Crystal, Space group, Theory, Result
Ir2Pd3, R-3m, SevenNet-l3i5 (machine-learned potential), stiffness matrix element C44 47.58 GPa; Voigt-Reuss-Hill Poisson ratio ν_VRH 0.360; longitudinal sound speed in the polycrystalline material 4.426 km s⁻¹; polycrystalline transverse sound velocity 2.071 km s⁻¹; Debye temperature from elastic constants 280.5 K
calcium copper arsenide CaCu2As2, "P4/nmm, no. 129", r2SCAN, atomic volume 17.6 Å^3/atom